Simulation summary

compound	system	theory	remark	quadrupole coupling C_Q of ¹⁷O [MHz]
glassy InGaZnO4	O atom (bonded to 1 In, 1 Ga and 2 Zn; 3.97 Å from the defect) at an O vacancy (charge +2; the missing O was bonded to 2 Ga and 1 Zn; nearest metals Ga at 2.1 Å, Zn at 2.2 Å, Ga at 2.6 Å, Zn at 3.0 Å and In at 3.2 Å)	LAK on r2SCAN geometries	such values missed their lab check; a learned potential made the glass	-2.75